Simulation summary

crystal	space group	system	method	remark	result	lab value
θ-Al2O3	-	substitutional N on the O site, lowest-energy configuration for each charge state	hybrid DFT (HSE06)	its two charges lie on unlike sites or axes; not checked against measurements	acceptor ionization energy (0/-1) 2.66 eV; linear pressure coefficient of ε(0/-1) − E_VBM 6 meV/GPa; linear pressure coefficient of E_CBM − ε(0/-1) 39 meV/GPa	-
A-La2O3	-	substitutional Gd on the La site	DD-RSH-CAM	r2SCAN misplaces the host's 4f levels; the host's gap may be too wide; the carriers may be the host's own	acceptor ionization energy (0/-1) 5.68 eV; charge-state transition level (0/-1) under the CBM 0.60 eV	-
corundum-type Ga2O3	-	substitutional B on the O site	hybrid DFT (HSE06)	a lower state may be missing; the host's gap may be too narrow	charge-state transition level (+3/+1) referenced to the VBM 4.28 eV; charge-state transition level (+3/+1) under the CBM 0.36 eV	-
FeSi-type RuSi	-	interstitial Cl atom	hybrid DFT (HSE06)	an unsure finite-size correction; a lower state may be missing; spin-orbit coupling matters here, and is left out; a less sure level; this method missed its lab check	charge-state transition level (+1/0) referenced to the VBM 0.37 eV; donor ionization energy (+1/0) 0.38 eV	-
free-standing 1T-HfS2 monolayer with Sn at the S site	-	-	dielectric-dependent range-separated hybrid r2SCAN	depends on the cell's size; a charge is only barely stable; such values missed their lab check	charge-state transition level (+1/0) referenced to the VBM 2.06 eV; donor ionization energy (+1/0) 0.99 eV; vacuum-aligned ε(+1/0) -5.43 eV	-
monoclinic O2Zr	P2_1/c, monoclinic	missing Zr atom, spin magnetic moments of 1 and 0 μB in charge states -1 and -2, respectively, metastable in charge state -1	hybrid DFT (HSE06)	one charge is never the lowest (negative U)	charge-state transition level (-1/-2) referenced to the VBM 2.07 eV; charge-state transition level (-1/-2) under the CBM 3.22 eV	-
Hf_Mo with an adjacent S vacancy in freestanding single-layer 2H-MoS2	-	-	r2SCAN+rVV10	such values missed their lab check	charge-state transition level (+1/0) referenced to the VBM -0.21 eV; donor ionization energy (+1/0) 1.97 eV; vacuum-aligned ε(+1/0) -6.37 eV; acceptor ionization energy (0/-1) 0.73 eV; charge-state transition level (0/-1) under the CBM 1.04 eV; vacuum-aligned ε(0/-1) -5.43 eV	-
3C-SiC	F-43m	interstitial Ni	hybrid DFT (HSE06)	a lower state may be missing; less sure for a partly filled d or f shell; this method missed its lab check	charge-state transition level (+1/0) referenced to the VBM 0.66 eV; donor ionization energy (+1/0) 1.57 eV	-
Ni adatom defect in free-standing monolayer WSe2 (2H phase)	-	-	r2SCAN+rVV10 + SOC	such values missed their lab check	charge-state transition level (+1/0) referenced to the VBM -0.36 eV; donor ionization energy (+1/0) 1.77 eV; vacuum-aligned ε(+1/0) -5.45 eV	-
zincite (OZn)	-	substitutional Ag on the Zn site	r2SCAN with HSE06 band edges + a polaron self-interaction correction	less sure for a partly filled d or f shell; the host's gap may be too narrow; this method missed its lab check	acceptor ionization energy (0/-1) 1.43 eV; charge-state transition level (0/-1) under the CBM 1.11 eV	OZn (P63mc): defect level above the valence band = 200 meV, or 0.2 eV (for Ag, acceptor, approximate), defect level below the conduction band = 0.23 eV (for Ag, acceptor, on Zn site)
m-HfO2	-	substitutional Cr on the Hf site, net spin moment: 1 μB for charge +1, 2 μB for charge 0	DD-r2SCAN	-	charge-state transition level (+1/0) referenced to the VBM 0.89 eV; donor ionization energy (+1/0) 5.69 eV	-
bixbyite In2O3	-	interstitial Pt atom	G₀W₀@r2SCAN + r2SCAN relaxation energies	a lower state may be missing; spin-orbit coupling matters here, and is left out; less sure for a partly filled d or f shell; an unsure finite-size correction; a charge may not be stable; the host's gap may be too narrow; not converged with the cell's size; not checked against measurements	charge-state transition level (+3/+2) referenced to the VBM 1.23 eV	-
ceria (CeO2)	Fm-3m, cubic	substitutional As on the O site	r2SCAN with HSE06 band edges	r2SCAN misplaces the host's 4f levels; a lower state may be missing; the host's gap may be too narrow; this method missed its lab check	charge-state transition level (+3/+1) referenced to the VBM 2.58 eV; charge-state transition level (+3/+1) under the CBM 1.05 eV	-
hexagonal GaN	-	substitutional Pt on the Ga site, lowest-energy configuration for each charge state	DD-r2SCAN	not checked against measurements	acceptor ionization energy (0/-1) 2.65 eV; linear pressure coefficient of ε(0/-1) − E_VBM 3 meV/GPa; linear pressure coefficient of E_CBM − ε(0/-1) 34 meV/GPa	-
zinc-blende SeZn	F-43m, cubic	substitutional Ni on the Zn site, net spin moment: 2 μB for charge 0, 1 μB for charge -1	hybrid DFT (HSE06)	-	acceptor ionization energy (0/-1) 1.81 eV; charge-state transition level (0/-1) under the CBM 0.61 eV	SeZn (F-43m): defect level above the valence band = 1.85 eV (for Ni, single acceptor (0/-)), defect level above the valence band = 1.85 eV (for Ni, acceptor (-/0), substitutional on cation site)
Y adatom defect in free-standing monolayer WS2 (2H phase)	-	-	r2SCAN+rVV10	such values missed their lab check	charge-state transition level (+2/+1) referenced to the VBM 0.18 eV; charge-state transition level (+2/+1) under the CBM 1.79 eV; vacuum-aligned ε(+2/+1) -5.77 eV	-